First-principles data

Calculations on Ta2Ti2S6TeSe in Cm, monoclinic with PET-OMAD-S (machine-learned potential) yield a mean atomic volume of 20.1 A^3/atom. With MACE-MPA-0 (machine-learned potential), we obtain for ZnSiSbP in I2_12_12_1, orthorhombic a mean atomic volume of 23.5 A^3/atom. Calculations on Ca2Al2S2Se3 in P-3m1, trigonal with rev-vdW-DF2 yield a mean atomic volume of 24.8 A^3/atom. With PET-OMat-S+D3(BJ) (machine-learned potential), we obtain for C2As2F12N2Te4 in P2_1/c, monoclinic (at a pressure of 1 GPa) a mean atomic volume of 17.4 A^3/atom.